Within r2SCAN+rVV10, ordered Cs0.5K1.5UTe3 in C2/m is found to have a local magnetic moment on U of 2.24 μ_B.
LaEuTe4 in P4mm was studied in r2SCAN+rVV10, where its local magnetic moment on Eu equals 6.72 μ_B.
Ag3NaSe4V in P-43m was studied in r2SCAN+rVV10, where its local magnetic moment on V equals 1.22 μ_B and its local magnetic moment on Se equals -0.05 μ_B.
Within DFT-r2SCAN, Eu2Ge2OSc2 in I4/mmm is found to have a local magnetic moment on Eu of 6.72 μ_B and a local magnetic moment on Ge of -0.07 μ_B.